First-principles data

DFT (r2SCAN) run on monoclinic CsSbF4 (cesium tetrafluoroantimonate(III)) (space group C2), (100) surface plane, 7.5 Å thick layer finished: ionization energy = 6.98 eV
DFT (LDA) run on orthorhombic VOF3 (vanadium oxytrifluoride) (space group Cmc2_1), ultrathin sheet, 1 layer thick finished: ionization energy = 10.22 eV
HISS+SOC run on (100) monoclinic K2MgGeS4 surface (space group C2), 10.6 Å thick layer finished: ionization energy = 6.73 eV
HISS run on (100) orthorhombic AgCuF3 surface (space group Pnma), 8.3 Å thick layer (remark: doubtful) finished: ionization energy = 8.14 eV
DFT (PBEsol) run on (100) tetragonal AgInGeO4 surface (space group I-4), 13.5 Å thick layer finished: ionization energy = 7.05 eV
DFT (r2SCAN) run on AgAsO3 (space group C2/m), (110) surface, 4.1 Å film finished: ionization energy = 6.43 eV
DFT (PBEsol) run on In4AlSb5 (space group I-4m2), (100) surface, 9.1 Å film finished: ionization energy = 4.63 eV
MVS run on (11-20) rhombohedral ordered In0.25Al0.75N surface (space group R3m), 8.0 Å thick layer finished: ionization energy = 5.39 eV
optB88-vdW run on (100) tetragonal Ga5PAs2Sb2 surface (space group I-4m2), 8.2 Å thick layer finished: ionization energy = 4.80 eV
TASK run on (0001) rhombohedral Na2Li2PbSb2 surface (space group R-3m), 8.4 Å thick layer finished: ionization energy = 2.15 eV
hybrid DFT (HSE06) run on Cs2RhF4Cl2 (space group I4/mmm), (100) surface, 6.9 Å film finished: ionization energy = 7.59 eV
N12 run on (100) tetragonal MgZn2WN4 surface (space group I-42m), 9.4 Å thick layer finished: ionization energy = 5.50 eV
hybrid DFT (HSE06) run on cubic Mg2Si (magnesium silicide) (space group Fm-3m), (311) surface plane, 22.9 Å thick layer finished: ionization energy = 3.96 eV
rev-vdW-DF2 run on (001) orthorhombic CaMgS2 surface (space group Cmcm), 8.2 Å thick layer finished: ionization energy = 5.39 eV
DFT (r2SCAN) run on orthorhombic Sr2CeO4 (distrontium cerate) (space group Pbam), (100) surface plane, 6.1 Å thick layer finished: ionization energy = 4.87 eV
MS-B86bl run on Hg2Zn3Se4Te (space group R3m), (010) surface, 6.3 Å film finished: ionization energy = 5.36 eV
rSCAN run on HgSnSe (space group P3m1), (11-20) surface, 10.3 Å film finished: ionization energy = 4.87 eV
DFT (r2SCAN) run on InSnTe, ultrathin sheet finished: ionization energy = 4.93 eV
AM05 run on (11-20) trigonal KCdBiCl6 surface (space group P312), 13.8 Å thick layer finished: ionization energy = 6.88 eV
WC run on (100) tetragonal Li4OBr2 surface (space group I4/mmm), 7.8 Å thick layer finished: ionization energy = 5.79 eV
DFT (PBEsol) run on Sc2GeTe4 (space group I-4m2), (100) surface, 5.8 Å film finished: ionization energy = 4.94 eV
DFT (r2SCAN) run on (11-20) trigonal Cd2ZnS2Te surface (space group P3m1), 4.1 Å thick layer finished: ionization energy = 6.05 eV
DFT (PBEsol) run on (100) monoclinic AcHO2 surface (space group P2_1/m), 8.7 Å thick layer finished: ionization energy = 4.46 eV
hybrid DFT (HSE06) run on (11-20) rhombohedral ordered MgSe0.25Te0.75 surface (space group R3m), 4.5 Å thick layer finished: ionization energy = 6.61 eV
DFT (PBEsol) run on (110) tetragonal YScIn2N4 surface (space group P4mm), 11.7 Å thick layer finished: ionization energy = 3.95 eV
DFT (r2SCAN) run on MgPb3S3Se (space group Cm), (010) surface, 10.2 Å film finished: ionization energy = 4.85 eV
vdW-DF-cx run on InTaO4 (space group C2/m), (001) surface, 13.2 Å film finished: ionization energy = 8.41 eV
r2SCAN+rVV10 run on (100) tetragonal Ag2AlBO4 surface (space group I-4), 12.0 Å thick layer finished: ionization energy = 5.71 eV
r2SCAN+D3(BJ) run on trigonal Li2TeCl6 (space group P-31m), ultrathin sheet, number of layers: 3 finished: ionization energy = 7.46 eV
hybrid DFT (HSE06) run on Ga3AlPSb3 (space group P3m1), (11-20) surface, 6.3 Å film finished: ionization energy = 5.39 eV
r2SCAN+D3(BJ)+SOC run on (11-20) trigonal LiLuSTe surface (space group P3m1), 12.2 Å thick layer finished: ionization energy = 5.21 eV
DFT (r2SCAN) run on (010) monoclinic Be2HgZnS4 surface (space group Cm), 9.2 Å thick layer finished: ionization energy = 6.13 eV